rhombohedral Rb2Nb6VCl18 [R-3], (10-11)-oriented surface, Cl-terminated, with 2 Cl beneath, from the bulk band edges by r²SCAN+U -> ionization potential 5.2 eV